First-principles data

Fe3Al in Fm-3m, (110) surface, 4.0 Å film
functional: DFT-PBEsol
avg. NN distance rNN: 2.382 Å
slab thickness between the outermost nuclei: 2.323 Å
smallest interatomic separation: 2.333 Å

Cu1 Ni1 Zn2(110) surface in Pmmm, 6.3 Å thick film
functional: vdW-DF-C09
D(E) averaged from about 0.2 eV below to about 0.2 eV above EF: 0.455 states/eV per atom

Cd1 Cl2 in R-3m, two-dimensional structure, 2 layers thick
functional: r2SCAN+D3(BJ)
ionization potential: 8.39 eV

ordered Ge0.5Si2.5N4 in I-4, substitutional C impurity at the N site (CN) (next to 1 Ge and 2 Si), 1/16 substitution
functional: DFT-PBE
M_tot per cell: 1 μB
maximum local spin moment: 0.229 μB

ordered In0.5Al0.5P in R3m, neutral Al vacancy defect (VAl) (site 2 of 4), 48-atom supercell
functional: PBE+D3
remark: doubtful: the moment doesn't fit the electron count, so bands are partly filled on this k-mesh
M_tot per cell: 2.122 μB
maximum local spin moment: 0.461 μB

rock-salt YS in Fm-3m, (001) surface, 5.5 Å film
functional: DFT (LDA)
remark: doubtful: it includes the strain energy of another functional's geometry
E_surf: 0.79 J m-2

Hf1 S4 V1 in P2/m
functional: DFT-PBE
magnetic moment per atom: 0.17 μB per atom

I2 La2 P1 in P-3m1, two-dimensional structure, 2 layers thick
functional: optB88-vdW
D(E) averaged from about 0.2 eV below to about 0.2 eV above EF: 0.359 states/eV per atom

In2GaTe3 in Immm
functional: DFT-PBE
a-axis length: 4.358 Å
unit-cell parameter b: 6.232 Å
cell parameter along the c axis: 13.03 Å
mass per unit volume: 6.401 g/cm3
avg. NN distance rNN: 3.067 Å
smallest interatomic separation: 3.041 Å

C1 Nb4 P3 in P3m1, substitutional S impurity at the P site (SP) (site 3 of 6), doped with 5.56% sulfur
functional: DFT (LDA)
D(E) averaged from about 0.4 eV below to about 0.4 eV above EF: 0.445 states/eV per atom

Ge2 Ni1 Ru1(100) surface in Pmn2_1, 9.4 Å thick film
functional: DFT-PBEsol
E_surf: 1.87 J m-2

ordered Sc0.5Al0.5BN2 in Pm
functional: DFT-PBEsol
E_f: -1.09 eV atom⁻¹